DFT-PBEsol gives the band of the antisymmetric Si-Cl stretch of Cl bonded to Si (2 modes per cell) at the reacting site after the step O-H* + Si2Cl6 → O-Si(SiCl3)Cl2* + HCl (SiCl3 = trichlorosilyl) on hydroxylated (-111) surface of monoclinic HfO2 with 2.3 terminal OH/nm² and 2.3 bridging OH/nm² (1.3 nm² surface cell) (remark: not checked against measurements; the product may have lower forms) an infrared intensity (per cell, field normal to the surface) of 19 km/mol.
optB88-vdW//rev-vdW-DF2 gives CH3CH2I* dissociation to CH3CHI* and H* on Ru(0001) with 1.9 preadsorbed methylcyclopentadienyl groups per nm² (supercell area of 1.59 nm²) (remark: not checked against measurements; an adsorbed state may be short-lived) a reaction energy (each species adsorbed separately) of 1.42 eV.
HSE06 on r²SCAN geometries gives an O atom (bonded to 3 Ga; 2.39 Å from the defect) at an O vacancy holding one H (charge +1; as H on metal; the missing O was bonded to 2 Ga and 2 Zn; nearest metals Zn at 1.9 Å, Ga at 1.9 Å, Zn at 2.4 Å, Ga at 2.4 Å and Zn at 3.4 Å) in amorphous gallium zinc oxide with an atomic Ga:Zn ratio of 2:1 (remark: such values missed their lab check; a learned potential made the glass) a quadrupole coupling C_Q of ¹⁷O of 4.68 MHz.
DFT-HSE06 predicts that a defect pair of an Al-site vacancy and Hf incorporated on the Al sublattice (VAl–HfAl) in alpha-alumina (charge +1, spin 3/2, about C1 symmetry, nucleus: O with 3 Al at 1.87 to 1.95 Å, with the most spin) (remark: the ground state is unsure) has a net p spin on the atom (in its PAW sphere) of 0.656 electrons.
harmonic transition-state theory on r²SCAN+rVV10//rev-vdW-DF2 gives cleavage of AlCl2F* into AlCl2* + F* on a D0₂₃ ZrAl3(110) slab terminated by Al (remark: the same calculation in rev-vdW-DF2 missed its lab check on barriers) a log10 of the forward rate constant in s⁻¹ (200 °C) of 6.8, a log10 of the forward rate constant in s⁻¹ (300 °C) of 8.0, a log10 of the forward rate constant in s⁻¹ (400 °C) of 8.8, a log10 of the backward rate constant in s⁻¹ (300 °C, per site at unit coverages) of 10.2 and a log10 of the reaction probability per collision from the gas (300 °C) of 0.0.
r²SCAN+rVV10 gives a 5-layer stack of H-MoTe2 in AbA CaC BcB CaC AbA stacking (sites lettered from the bottom, anions in capitals) (remark: not checked against measurements) a valence band maximum relative to the vacuum above (at Γ) of -5.048 eV, a share of the valence band maximum on layer 1 from the bottom of 9 %, a share of the valence band maximum on layer 2 from the bottom of 27 %, a share of the valence band maximum on layer 3 from the bottom of 27 %, a share of the valence band maximum on layer 4 from the bottom of 27 % and a share of the valence band maximum on layer 5 from the bottom of 9 %.
r²SCAN+rVV10 on rescaled r²SCAN geometries gives interstitial He diffusion in hafnium nitride (HfN) [Fm-3m] (remark: not checked against measurements) a migration barrier for diffusion in three dimensions (without zero-point energy) of 1.13 eV and a migration barrier for diffusion in three dimensions (with zero-point energy from r2SCAN) of 1.12 eV.
rev-vdW-DF2//r²SCAN+rVV10 gives the reaction Sc* + 3 F* + HNMe2(g) → Sc vacancy + ScF2(NMe2)(g) + HF(g) at a top Sc atom (originally bonded to 6 F) on ScF3(100) surface at a six-coordinate site (1.62 nm² supercell) (remark: r2SCAN+rVV10 missed its lab check on which materials etch; includes a rearrangement of the surface; the vacancy's form may be peculiar to r2SCAN+rVV10) an overall reaction energy per atom removed of 5.50 eV.
RPBE predicts that Si at the Σ11 (332) symmetric tilt grain boundary about [1-10] in bcc W (Γ = 1/0.94 atoms/nm²) (remark: only its sign in r2SCAN was checked against measurements) has a Rice-Wang change in the work of separation per solute atom (negative if embrittling) (solute left where the cleavage finds it) of -0.98 eV.
DFT-PBEsol predicts that germanium telluride (GeTe) [R3m] (polar rhombohedral structure, in biaxial tension in (0001), equal strains in the plane, free along its normal) (remark: past the first instability in r2SCAN) has a mean in-plane true stress (at 4% biaxial strain) of 3.53 GPa, a mean in-plane true stress (at 6% biaxial strain) of 4.91 GPa, a mean in-plane true stress (at 7% biaxial strain) of 5.39 GPa, a mean in-plane true stress (at 7.5% biaxial strain) of 5.41 GPa, a mean in-plane true stress (at 8% biaxial strain) of 5.54 GPa and a mean in-plane true stress (at 10% biaxial strain) of 5.98 GPa.
rev-vdW-DF2//r²SCAN+rVV10 predicts that the reaction GaCl3(g) → GaCl2* + Cl* (dissociative adsorption; GaCl2 goes to the P atom and Cl to the In atom) at two bonded surface atoms (bare In and bare P) on clean InP(110) surface (1.47 nm² supercell) (remark: r2SCAN+rVV10 missed its lab check on barriers) has an activation barrier (from the adsorbed state) of 0.78 eV, a transition-state energy (relative to the separated reactants) of -1.47 eV and a reverse barrier of 0.23 eV.
DFT-r2SCAN gives an O atom (bonded to 2 In and 1 Ga; 2.55 Å from the defect) at an O vacancy (charge 0; the missing O was bonded to 2 In and 2 Ga; nearest metals In at 1.7 Å, Ga at 1.7 Å, In at 2.1 Å, Ga at 2.9 Å and Ga at 3.6 Å) in amorphous indium gallium oxide with an atomic In:Ga ratio of 2:1 (remark: such values missed their lab check; a learned potential made the glass; includes a lasting rearrangement of the glass) a quadrupole coupling C_Q of ¹⁷O of 5.41 MHz and a field-gradient asymmetry η of 0.33.